C interstitial near the SiO2/4H-SiC(11-20) interface, 0.7 Å deep in the 4H-SiC at interface 2, +2 charge state bonded to 1 C + 3 Si, -2 charge state bonded to 1 C + 3 Si by DFT-r2SCAN (remark: one site in one model; a metastable level in HSE06; includes a wider rearrangement of the stack; the defect moves or rebonds away from this site; not converged with the cell's size; the same calculation in HSE06 missed its lab check) -> transition level above valence band of 4H-SiC (0/-1) 2.25 eV, transition level above valence band of 4H-SiC (-1/-2) 1.68 eV